First-principles data

[rev-vdW-DF2] reaction Ru(cymene)(tmm)* → Ru(tmm)* + cymene* on Ru(0001) precovered with 3.8 NH per nm², 1.59 nm² cell, cymene: p-cymene, tmm: trimethylenemethane (remark: this method missed its lab check on clean surfaces' barriers; the path may rise further; any barrier to entering the layer is left out; only an estimate, as no saddle converged): apparent activation barrier, referenced to the gas-phase reactant = 0.26 eV
[LAK on r²SCAN geometries] amorphous mixed oxide of indium, gallium and zinc in the atomic proportions 2:1:3, O atom (bonded to 4 Zn; 2.95 Å from the defect) at an O vacancy holding one H (charge +1; as H on metal; the missing O was bonded to 1 In and 2 Zn; nearest metals Zn at 1.8 Å, In at 2.0 Å, Zn at 2.6 Å, Zn at 3.4 Å and Zn at 3.4 Å) (remark: such values missed their lab check; a learned potential made the glass; the sign means little, as η is near 1): C_Q(¹⁷O) = 0.90 MHz
[binary-encounter-Bethe (BEB) theory on G0W0 levels//ωB97X-D3(BJ)] gaseous Si(O)Me, name: methyloxosilicon (remark: this method missed its lab check): σ_max (total electron-impact ionization) = 8.03 Å²
[ωB97M-V/C-PCM//B3LYP-D4] aqueous oxidation of the Ge-Si bond of Ge(OH)2-Si on an edge of a ten-atom cage cut from silicon and capped with H, as on a (100) face, with Si elsewhere (a cluster model of SiGe) by peracetic acid, reactants plus 3 explicit H2O, etchant conc. 1 M, multistep oxidative route (remark: this method missed its lab check): ΔG(separated reactants → reactant complex) at 25 °C = 11.9 kJ mol⁻¹, free energy of the Si–O bond-forming transition state TS1 relative to the isolated reactants at 25 °C = 104.7 kJ mol⁻¹, Gibbs free energy of the intermediate (bond intact) relative to the separated reactants at 25 °C = 78.3 kJ mol⁻¹, Gibbs energy of the second transition state relative to the separated reactants (Ge-O forms, Ge-Si breaks and O-O breaks, 25 °C) = 83.5 kJ/mol, ΔG_PC relative to isolated reactants (T = 25 °C) = -424.1 kJ mol⁻¹
[LAK on r²SCAN+rVV10 geometries] 2H-MoTe₂ (P63/mmc) substitutionally doped with arsenic to 4.1×10²⁰ cm⁻³ (1.56% of the tellurium sites), non-SOC calculation, bulk layered phase, ordered array of charge-neutral dopants, undoped lattice constants from r2SCAN+rVV10 (remark: not checked against measurements): no. of itinerant holes per dopant atom = 1
[HSE] 4H-silicon carbide, Ti-N pair (Ti_{Si}–Nᵢ), 4H polytype, charge +2, spin 1/2, on the quasi-cubic site of Si, about Cs symmetry, nucleus: Si with 1 N at 1.83 Å and 3 C at 1.83 to 1.88 Å, 1.83 Å from the atom with the most spin (remark: the isotropic part lacks core polarization): ²⁹Si isotropic hyperfine coupling constant = 12.1 MHz, ²⁹Si anisotropic HFCC A_aniso (A∥ = A_iso + 2A_aniso) = 0.19 MHz
[r²SCAN] PbZrO3 (Pbam), Mo on Zr's site: r_min(Mo–O), charge state q = -1 = 2.10 Å, Mo dopant offset from the lattice site at q = -1 = 0.05 Å
[HSE06 ΔSCF] a-HfO₂-coated a-InGa₃Zn₂O₈, Hf atom (bonded to 6 O at 1.98 to 2.22 Å; 2.0 Å from the defect's centre; at the interface) at an O vacancy with added 2 H (charge +4; 1.0 Å into the amorphous HfO2 from the interface) in a stack (remark: atoms' shifts narrowly missed their lab check; one small model of the interface; includes a wider rearrangement of the stack; the passivant doesn't stay bonded at the defect; the frozen core made Hf's shifts 21% too large in test molecules): Hf 4f XPS peak shift toward higher binding energy from the average position inside the amorphous HfO₂ before the defect is introduced = 0.57 eV